* adsorbed CH3C(CH2)CH3 on Al/Ni-terminated NiAl(110): optB88-vdW//rev-vdW-DF2 (remark: the same calculation in rev-vdW-DF2 missed its lab check) E_ads (negative if bound) -0.57 eV, formation energy w.r.t. CH4(g) + H2(g) 2.70 eV
* gas-phase ion-pair formation e⁻ + Ru(allyl)I → Ru(allyl)⁺ + I⁻ + e⁻: ωB97M-V//ωB97X-D3(BJ) (remark: not checked against measurements) E_th (thermochemical, 0 K) 6.45 eV
* amorphous 1:4:1 indium-gallium-zinc oxide, Zn atom (bonded to 4 O; 2.99 Å from the defect) at an O vacancy (charge +2; the missing O was bonded to 1 In and 2 Ga; nearest metals Ga at 1.7 Å, Ga at 2.1 Å, In at 2.8 Å, Zn at 3.0 Å and Ga at 3.4 Å): r²SCAN (remark: such values missed their lab check; a learned potential made the glass; the sign means little, as η is near 1) ⁶⁷Zn quadrupole coupling constant (C_Q) 24.0 MHz, EFG tensor asymmetry 0.97
* the gas-phase dissociation WCp⁺ → W⁺ + Cp: ωB97M-V//ωB97X-D3(BJ) (remark: not checked against measurements; a ground state's spin is unsure; the ion may have a lower form) D(0 K) 4.75 eV
* Ir(111) with a quarter monolayer of O adsorbed at fcc hollows in a (2×2) pattern, C atom (bonded to 3 C and Ru; one of 2 alike) of intact adsorbed Ru(EtCp)2, adsorbed at a surface density of 0.98 × 10¹⁴ per cm²: PBEsol ΔSCF on r2SCAN+rVV10 geometries (remark: its lab check passed, but had no case like this; partly dissociated, with a bond stretched by over 18%; the hole is probably overscreened in this small cell) E_B(C 1s) (E_F = 0, calibrated to one experimental line) 285.08 eV
* wurtzite-type GaN with calcium substituted on 4.17% and hafnium on 4.17% of the cation sites, zero pressure, one Ga44Ca2Hf2N48 SQS: GGA-PBEsol (remark: not checked against measurements) longitudinal acoustic velocity along c (open circuit) 7.35 km/s
* [Fe(C3H4N2)(H2O)5]³⁺(aq), octahedral, sextet, ligand bound by 1 ring N, protonated at ring N; ligand, in any protonation state: pyrazole: ωB97M-V/SMD//B3LYP-D4 with 12 explicit outer waters sum of IAO charges on the outer-shell water molecules 0.84 e
* O at an interstitial site in amorphous In-Ga-Zn oxide (In:Ga:Zn = 1:3:6 at. ratio), at a site where it rests at charge 0 as a peroxide ion, with O bonded to Ga at 1.92 Å, Zn at 2.02 Å, and O bonded to Zn at 2.05 Å, Zn at 2.06 Å, In at 2.65 Å: HSE (remark: a learned potential made the glass; not checked against measurements, and a related check on crystals missed; a single hole may be bound too weakly; one site in one model) U_eff -0.83 eV